Computed values

Pb₆S₂TeSe₃ [C2] / BEEF-vdW (remark: doubtful: it includes the strain energy of another functional's geometry) / energy of formation: -0.55 eV/atom
Co₆Cu₂AgAl₆ [Fmmm] / r²SCAN (remark: doubtful: it includes the strain energy of another functional's geometry) / energy of formation: -0.22 eV/atom
Ti6ZnAs2 [P-62m] / HSE (remark: doubtful: it includes the strain energy of another functional's geometry) / energy of formation: -0.66 eV/atom
Pb₂ZnSnSe₂Te₂ [P-1] / r²SCAN / energy of formation: -0.40 eV/atom
Ni₃In₄ [C2/m] / GGA-PBEsol / energy of formation: -0.13 eV/atom
LaAl [Cmcm] / PET-OMAD-S (machine-learned potential) / energy of formation: -0.42 eV/atom
YbPdZn [Pnma] / GGA-PBEsol / energy of formation: -0.68 eV/atom
Au₄GeO₄ [P4₂/n] / r²SCAN (remark: doubtful: two programs disagree under PBEsol) / energy of formation: -0.50 eV/atom
VPt₇ [I4/mmm] / GGA-PBEsol / energy of formation: -0.27 eV/atom
Bi₆Se₂S₄Te₃ [Cm] / PET-OMat-S+D3(BJ) (machine-learned potential) / energy of formation: -0.32 eV/atom
Rb₂Ni₃S₄ [Fmmm] / HSE (remark: doubtful: it includes the strain energy of another functional's geometry) / energy of formation: -0.97 eV/atom
Ni9PbGe2 [P-3m1] / PET-OMat-S (machine-learned potential) / energy of formation: -0.11 eV/atom
BaCaAsF [P4/nmm] / r²SCAN / energy of formation: -2.39 eV/atom
Sc₃RhCu₂Al₃ [P-62m] / GGA-PBEsol / energy of formation: -0.59 eV/atom
ordered CaMgSi₀.₇₅Ge₀.₂₅ [I4mm] / HSE / energy of formation: -0.48 eV/atom
Na₃Li₂RuO₄ [C2] / GGA-PBEsol / energy of formation: -1.36 eV/atom
Tl2CSe3 [C2/c] / GGA-PBEsol / energy of formation: 0.12 eV/atom
Ni₆CoCu₂In₆ [R-3] / r²SCAN / energy of formation: -0.06 eV/atom
Ru₃CuNiAl₅ [Pm] / PET-OMat-S (machine-learned potential) / energy of formation: -0.64 eV/atom
In2Ge [Fm-3m] / WC (remark: doubtful: it includes the strain energy of another functional's geometry) / energy of formation: 0.10 eV/atom
Sn₂TeS₆ [P-31m] / revTPSS (remark: doubtful: it includes the strain energy of another functional's geometry) / energy of formation: -0.29 eV/atom
Zr₂TaSi₂ [P4/mbm] / HSE (remark: doubtful: it includes the strain energy of another functional's geometry) / energy of formation: -0.95 eV/atom
Ta2C [P-31m] / r2SCAN+SOC (remark: doubtful: it includes the strain energy of another functional's geometry) / energy of formation: -0.68 eV/atom; vs lab value: Ta2C (P-3m1): formation enthalpy -203 kJ/mol (298 K)
HfTa2SnSe8 [P2/m] / r2SCAN+rVV10 / energy of formation: -0.93 eV/atom